Simulation summary

Ge1 Hf2 Ni1 (space group #11); r2SCAN; mean atomic volume 17 Å^3/atom
Ge1 La1 Se3 (space group #14); r2SCAN+rVV10; hydrogenic acceptor binding energy 72.9 meV; effective acceptor Bohr radius aA 6.6 Å; Eb (hydrogenic donor) 55.5 meV; donor Bohr radius 8.4 Å; effective static dielectric constant seen by a point charge 15.5
Ba3SnO4 (space group Pmn21); DD-RSH-CAM with spin-orbit coupling; calculated DD-RSH-CAM direct–fundamental gap difference Eg,dir − Eg 0.64 eV
Y5Si4 (space group P41212), (110) surface; r2SCAN; specific surface energy 1.2 J/m2
Co2 Cu1 Ge2 (space group #51); r2SCAN; calculated electronic band gap 0.0 eV
B2 Ba1 Se6 (space group #64); GLLB-SC; calculated GLLB-SC direct–fundamental gap difference 0.02 eV
Bi1 In2 La1 (space group #123); r2SCAN+rVV10; average energy of a set of vacancies 0.91 eV
La2 Mg1 O2 Se2 (space group #115); r2SCAN+U ΔSCF, scaled to measurement; estimated lowest 4f→5d absorption energy of Ce³⁺ 2.85 eV
GaTe (space group R-3m); vdW-DF3-opt2; density 5.35 g/cc; decomposition energy ΔEd (compound minus competing phases) 9 meV atom⁻¹ [experimental value: GaTe (monoclinic, C2/m): density 5.44 g/cm³]
MgCoNi (space group Imma); r2SCAN; magnetization M 0.7 Bohr magnetons per atom
Cd1 Cu2 S3 Se1 Ti1 (space group #8); r2SCAN; magnetization M 0.0 Bohr magnetons per atom
Nb2GeC MAX phase (space group P63/mmc); r2SCAN; density 7.82 g/cc; decomposition energy ΔEd (compound minus competing phases) -5 meV atom⁻¹; cohesive energy 6.69 eV atom⁻¹; electronic DOS g(EF) 0.33 per eV per atom [experimental value: density 7.7 g/cm³ (theoretical density from lattice parameters)]